First-principles data

According to r2SCAN ΔSCF on r2SCAN+rVV10 geometries, a surface Zn atom (bonded to 4 O, and to Ti of the adsorbate; 1.4 Å below the adsorbate-free surface's top heavy atom) beside the adsorbed product of the step Ti(OiPr)4 → Ti(OiPr)3* + OiPr* on clean (10-10) surface of wurtzite ZnO (coverage 0.75 per nm²) (remark: its lab check passed, but had no case like this; its calibration, in a metal, may not carry over; the product may have lower forms) has a binding energy Eb of the zinc 2p3/2 level with respect to the vacuum level of the surface without adsorbates (calibrated to one measured line) of 1026.80 eV.